Simulation summary

compound, space group, system, functional, remark, result
ScNb4Fe5, P4/mmm, -1.2% uniaxial strain along [100], SevenNet-l3i5 (machine-learned potential), -, E_strain 0.763 meV per atom; longitudinal stress in uniaxial tension (+) or compression (−) -1.388 GPa
C2H4N2S2, P21/c, at 3 GPa, HSE06+D3(BJ), -, V/N 10.4 A^3/atom
BaSrAg2Au2Sn2Se8, P2, +1% biaxial strain in the (001) plane, PET-MAD-S 1.6 (machine-learned potential), -, E_strain 0.707 meV per atom; mean in-plane stress (negative in compression) 0.412 GPa
CrFe3, Pm-3n, -, LAK, doubtful, E_f 0.53 eV/atom
C7H7ClO4, "P-1, #2", -, PBEsol+D3, doubtful: it includes the strain energy of another functional's geometry, E_f -0.52 eV/atom
Ba3Bi2C7, "I4/mmm, #139", -, DFT (PBEsol), -, E_f 2.02 eV/atom
C4TaTi2V3, "P-3m1, #164", at a pressure of 12 GPa, DFT (PBEsol), -, V/N 10.7 A^3/atom
AgO6Sr2W, "C2/m, #12", -, PET-MAD-S 1.6 (machine-learned potential), without LO-TO splitting, highest Γ-point phonon frequency 816 cm-1
Co2CuMo4Ni, "Pmm2, #25", -, r2SCAN meta-GGA, -, a-axis lattice constant 2.621 Å; b 4.253 Å; lattice parameter c 18.52 Å; ρ 10.04 g/cm³; mean nearest-neighbour distance 2.584 Å
CuGdO2, "R-3m, #166", -, r2SCAN meta-GGA, -, E_f -2.53 eV/atom
Cd2Pb2S2SeTe, "Amm2, #38", -, PET-OMat-S (machine-learned potential), without LO-TO splitting, highest Γ-point phonon frequency 235 cm-1
SnTi6Zn, "P4/mmm, #123", (001)-plane biaxial strain: +0.75%, r2SCAN meta-GGA, -, relative change in the (001) interplanar spacing -0.845 %